First-principles data

Re at the Ga position in zinc-blende GaP (net spin 1 μB at charge +1 and 0 μB at charge 0) was studied in HISS + one-dimensional multiphonon theory with HSE06 coupling (remark: from an extrapolated curve; other routes probably dominate; such values missed their lab check badly, and real capture can be far faster), where its direct multiphonon hole capture cross-section at 300 K, charge state 0 equals 4e-22 cm².

Within transition-state theory on rev-vdW-DF2 with r²SCAN+rVV10's prefactor, one Os atom adsorbed on bare NiSi(010) (Pnma, b < a and b < c) (remark: the same calculation in r2SCAN+rVV10 missed its lab check on barriers; probably depends on the cell's size; the thin slab distorts; the surface is metastable, as it has a lower form) is found to have a single-path hopping rate in the second most favorable direction at 25 °C of 5.8e-28 s⁻¹, a single-path hopping rate in the second most favorable direction at 100 °C of 6.1e-20 s⁻¹, a single-path hopping rate in the second most favorable direction at 250 °C of 8.6e-11 s⁻¹ and a single-path hopping rate in the second most favorable direction at 400 °C of 1e-05 s⁻¹.

Within r²SCAN molecular dynamics, the recoil ejection of HfBr from the surface of hydroxylated monoclinic HfO2(001), with 7.6 bridging OH per nm², then modified (OH replaced by Br: 5.7 per nm²) (kick along the outward normal to the group HfBr as a whole with ligands that it shared with its neighbours, which has 4 Hf-O, 1 Hf-Br and 1 Br-Hf bonds to the surface and whose Hf lies 2.67 Å below the highest atom, 1.06 nm² cell at 0 K, one trajectory after a recoil of 15.82 eV, the departing fragment being the kicked atoms with any ligands that hung on them, less any that have broken away) (remark: may be off, as the trajectory didn't conserve energy well) is found to have a magnetic moment within the departing fragment's atomic spheres at 167.8 fs of 0.00 μB, a magnetic moment within the departing fragment's atomic spheres at 214.3 fs of 0.00 μB, a magnetic moment within the departing fragment's atomic spheres at 274.3 fs of 0.00 μB, a magnetic moment within the departing fragment's atomic spheres at 332.8 fs of 0.00 μB, a magnetic moment within the departing fragment's atomic spheres at 424.3 fs of 0.00 μB and a magnetic moment within the departing fragment's atomic spheres at 487.3 fs of 0.00 μB.

Be on Si's site at the C core of the basal 30° Shockley partial in SiC in P63mc (4H polytype, Burgers vector 1/3⟨1-100⟩, line along ⟨11-20⟩, glide plane (0001), core structure: glide set, with its core atoms paired along the line, one defect per 12.3 Å of line) was studied in HSE06 on r²SCAN geometries (remark: not checked against measurements), where its equilibrium charge state q at the dislocation core for E_F = E_VBM + E_g/2 equals -1 e, its ground-state charge of the defect in bulk material away from the dislocation, E_F at the middle of the band gap equals -2 e, its 0/-1 charge-state transition energy at the dislocation core, referenced to the bulk valence band edge equals 1.03 eV, its -1/-2 charge-state transition energy at the dislocation core, referenced to the bulk valence band edge equals 1.99 eV, its 0/-1 charge-state transition energy in the bulk crystal, away from the dislocation, referenced to the bulk valence band edge equals 0.26 eV and its -1/-2 charge-state transition energy in the bulk crystal, away from the dislocation, referenced to the bulk valence band edge equals 1.12 eV.

Within PBEsol on r²SCAN geometries, a single interstitial Mg atom in a-Nb2O5 (Fermi level at mid-gap) (remark: not checked against measurements; a learned potential made the glass) is found to have an equilibrium charge state of 2 e.

Within PBE0-D3(BJ) on r²SCAN+rVV10 geometries, the reaction P=O + H2 → P(H)-OH of one molecule with one P=O bond in BPSG (Si28B6P4O75 model, Si:B:P = 14:3:2) (at one 1.46 Å bond picked for a low transition state, with the attacked P bonded to O at 1.46, O at 1.55, O at 1.57 and O at 1.57 Å, and the double bond's O to 1 P) (remark: barely checked against measurements; the glass is a bond-switching model; probably about 0.2 eV too low, to judge by coupled cluster on molecules; the highest of 2 saddles; a higher saddle may lie on the way) is found to have a TS energy (relative to the isolated molecule and bare glass) of 1.42 eV and a barrier height from the molecule's lowest-energy configuration adjacent to the bond of 1.23 eV.

gaseous SiMe(NMe2)2 (name: bis(dimethylamido)(methyl)silicon) was studied in G0W0@ωB97X-D3(BJ)//ωB97X-D3(BJ) (remark: not checked against measurements), where its IE of occupied level 1, numbered from the top with degenerate levels merged equals 6.8 eV, its IE of occupied level 2, numbered from the top with degenerate levels merged equals 8.3 eV, its IE of occupied level 3, numbered from the top with degenerate levels merged equals 8.5 eV, its IE of occupied level 4, numbered from the top with degenerate levels merged equals 8.8 eV, its IE of occupied level 5, numbered from the top with degenerate levels merged equals 9.5 eV and its IE of occupied level 6, numbered from the top with degenerate levels merged equals 11.4 eV.

wurtzite Al0.75Sc0.25N with Zr on 6.25% of the cation sites and compensating vacancies on 2.08% of the cation sites ((0001) film at -1% biaxial strain, one quasi-random Al32Sc12Zr3N48 cell, uniform polarization reversal through the layered hexagonal structure) was studied in PBEsol (remark: not checked against measurements), where its barrier height for polarization switching equals 215.2 meV per formula unit, its end-point energy difference of the switching path (final minus initial) at fixed dopant arrangement equals 8.7 meV per formula unit and its P_s along c (ΔP/2) equals 106.5 μC cm⁻².

Within r²SCAN with half a core hole, the O atom (of those within 4 Å) whose 1s level changes most at an O vacancy (charge +2) in melt-quenched amorphous InGaZnO4 (quench rate 3 K/ps) (remark: such values missed their lab check; a learned potential made the glass; some sites aren't minima in HSE06; some sites include a lasting rearrangement of the glass) is found to have a ⟨ΔE_centroid⟩ (O K-edge XAS, same atom with defect minus without, mean over 38 sites) of -0.12 eV, a shift in the centre of gravity of the O K-edge absorption with respect to the same atom in the absence of the defect, minimum across 38 sites of -0.62 eV, an O K-edge absorption centroid shift relative to the same atom without the defect, maximum over 38 sites of 0.44 eV, a 1σ scatter of the O K-edge XAS center-of-gravity shift over 38 sites of 0.22 eV, a mean O K-edge XAS centroid shift for the 4 sites bonded to 2 In and 2 Ga, relative to the same atom in the defect-free structure of 0.00 eV and a centroid shift of the O K-edge X-ray absorption, same atom with versus without the defect, mean over 5 sites bonded to 2 In, 1 Ga and 1 Zn of -0.17 eV.

Within optB86b-vdW on r²SCAN geometries, dissolved W in HfC in Fm-3m (rich limits set by the pure elements or spontaneous vacancies, ignoring other compounds) (remark: the same calculation in r2SCAN missed its lab check; this route is in doubt) is found to have an equilibrium activation energy for diffusion by the Hf vacancy mechanism, relative to its most stable site (Hf-rich limit) of 13.74 eV and an activation energy for Hf-vacancy-mediated diffusion at equilibrium under C-rich conditions, referenced to the most stable site of 12.32 eV.

Within RPBE//rev-vdW-DF2, CCHCHCHCCHCHC* → CHCHCCHCHC* + CHC* on Pt(111) is found to have an E_TS − E_IS, with the adsorbed reactant as initial state of 1.17 eV.

Within HISS + one-dimensional multiphonon theory with HSE06 coupling, the Zn–vacancy complex (Zn_Ga–V_N) in wurtzite GaN in P63mc (net spin 1 μB at charge +1 and 0 μB at charge 0) (remark: one charge is never the lowest (negative U); such values missed their lab check badly, and real capture can be far faster) is found to have a direct multiphonon hole capture cross-section at 300 K, charge state 0 of 4.7e-16 cm².